We ran transition-state theory on rev-vdW-DF2//r2SCAN+rVV10 on HfCl4 adsorbed on a full inhibitor layer of bis(dimethylamino)dimethylsilane (bound by SiMe2(NMe2)2 → SiC4H12N* + C2H6N*; 1.3 per nm²), less one molecule per cell, on bare C54 TiSi₂(001) surface (1.57 nm² surface unit cell, gas-phase pressure of 10 Pa) (remark: not checked against measurements; its electronic state is in doubt; the slab has a lower form; with estimated vibrations) and found that its log₁₀ of the equilibrium fractional surface coverage of the undissociated molecule at 250 °C, reactions excluded is 0.0. When the nitrogen–hydrogen complex (N_O–Hᵢ) in rutile GeO₂ (charge +1, spin 1/2, about Cs symmetry, nucleus: N with 3 Ge at 1.90 to 1.95 Å, part of the defect and with the most spin) is calculated with HSE06, the isotropic part of the nitrogen-14 hyperfine tensor is 35.0 MHz, the ¹⁴N anisotropic hyperfine constant b (A∥ = a + 2b) is 42.5 MHz, the quadrupolar coupling constant C_Q for nitrogen-14 is 3.66 MHz, the nuclear quadrupole coupling asymmetry η is 0.10, the Voronoi spin population of the atom is 0.895 electrons and the l = 0 projected spin population in the atom's PAW sphere is 0.024 electrons. We ran r2SCAN with semicore states on an In atom (bonded to 4 O at 2.03 to 2.08 Å) in low-density amorphous InGaZnO₄ (4.75 g/cm³) (quenched sample no. 6, free of defects) (remark: such values missed their lab check, which had only other elements; a learned potential made the glass; the sign means little, as η is near 1) and found that its quadrupole coupling constant C_Q of ¹¹⁵In is -108 MHz. When a fluorine-on-sulfur substitution (FS) in 1T-HfS₂ is calculated with HSE06 (remark: a further charge may be stable; this method missed its lab check), the highest stable charge q is 1 e and the lowest stable net charge is 0.00 e. When a full inhibitor layer of benzoic acid (bound by PhCOOH → C7H5O2* + ½ H2) on bare Mo(110) slab (in-plane cell area 1.54 nm², areal density of 2.0 molecules/nm²) is calculated with RPBE//r2SCAN+rVV10 (remark: r2SCAN+rVV10 missed its lab check on layers' densities and losses), the average ΔE of reaction per molecule is -1.90 eV and the adsorption reaction energy of the weakest-bound molecule in the layer (negative = exothermic) is -2.30 eV. We ran HISS on the +2 charge state of a peroxide created by self-trapping of holes in a-In-Ga-O (In-to-Ga ratio of 1 to 2) (on atoms within a few angstroms of one oxygen site at the valence band top, originally bonded to gallium at 1.80 Å and indium at 2.13 and 2.20 Å) (remark: a learned potential made the glass; not checked against measurements, and a related check on crystals missed; one site in one model) and found that its E_c − ε(+2/0) is 2.20 eV and its ε(+2/0) − E_v is 1.68 eV. We ran r2SCAN on HSE06 geometries on a titanium-on-hafnium substitution (TiHf) in monoclinic HfO₂ (charge +1, spin 1/2, about C1 symmetry, nucleus: Ti with 7 O at 1.88 to 2.24 Å, part of the defect, 2.07 Å from the atom with the most spin) (remark: transition-metal guests' couplings missed their lab check; much of the isotropic part may be the PAW potential's error; the orbital term is left out, and may be large; in a test radical the isotropic part was over 25% off the all-electron value) and found that its isotropic HFCC of titanium-47 is 4.95 MHz. We ran harmonic transition-state theory on rev-vdW-DF2 on the reaction H2O* + Cl* → HCl* + OH* on Si-terminated NiSi2(111) (remark: this method missed its lab check on barriers) and found that its log10 of the reverse rate constant in s⁻¹ at 300 °C, per site at unit coverages is 11.5.